r²SCAN gives an O atom (bonded to 2 In and 1 Ga; 3.51 Å from the defect) at interstitial H (charge -1; as H on metal; nearest metals Zn at 1.8 Å, In at 1.9 Å, Zn at 2.5 Å, In at 3.4 Å and Zn at 3.5 Å) in melt-quenched amorphous InGaZnO4 (quench rate 3 K/ps) (remark: not checked against measurements; a learned potential made the glass; usually not the lowest form at this charge; includes a lasting rearrangement of the glass; without the cell's charged background, about 0.2 eV higher per unit of positive charge; with the core hole its sign may differ) an initial-state O 1s core-level shift (CLS) from the mean O binding energy in the defect-free film of -0.02 eV and an initial-state O 1s core-level shift (CLS) from the same atom's binding energy in the pristine structure of 0.14 eV.